Calculated properties

compound, symmetry, functional, mean density of states in a window of roughly ±0.4 eV centred on E_F [states/eV per atom]
YSc3Ge8, C222, r2SCAN+SOC, 0.385